Simulation summary

adsorption structure of SiCl4 on bare, non-hydroxylated m-HfO2(-111), coverage 0.76 per nm², reacted: split into SiCl3 (on Hf and O) and Cl (on Hf), 1 Si-Cl bond opened by ωB97M-V//r2SCAN+rVV10 (remark: not checked against measurements; other products may be lower) -> reactive adsorption energy from the gas (negative if exothermic) -3.15 eV
4H-carborundum, point defect Cr_{Si}, 4H polytype, charge +1, spin 1/2, on the hexagonal site of Si, about C1 symmetry, nucleus: Si with 4 C at 1.88 to 1.91 Å, 3.1 Å from the atom with the most spin, mean of 3 alike by r2SCAN on HSE06 geometries -> Voronoi atomic spin population ρ 0.006 electrons
cyclo[C(CHCH2)CCHCHCH](ads) + O(ads) → cyclo[C(CHCH2)CCCHCH](ads) + OH(ads) on Ru(10-15) by RPBE//rev-vdW-DF2 (remark: the barrier may be too low, as DFT didn't follow the whole path) -> transition-state energy relative to the separately adsorbed reactants 1.86 eV
dehydrated a-SiO2 (strained, exposed Si sites, 1.4 free OH nm⁻²), Ga atom (in C4H10Ga; bonded to 2 C, and to O of the surface) of reacted GaEt3 (split into C4H10Ga (on O) and C2H5 (on Si)), surface concentration Γ = 0.69 nm⁻² by PBEsol ΔSCF on r2SCAN+rVV10 geometries (remark: its lab check passed, but had no case like this; one small patch, and a learned potential made the glass; the surface is metastable, as it has a lower form; its calibration, in a metal, may not carry over; other products may be lower) -> Ga 2p3/2 core-electron binding energy (CEBE) from the adsorbate-free substrate's vacuum level on a scale anchored to one measured line 1123.11 eV